DFT results

When V$_2$W$_3$CN$_4$ in No. 156 is calculated with r²SCAN, the density of states within about 0.4 eV of the Fermi level is 0.378 states/eV per atom.
When the Ta$_3$Mo$_5$ (100) surface in No. 139 (9.0 Å film) is calculated with r²SCAN, the density of states within about 0.2 eV of the Fermi level is 0.733 states/eV per atom.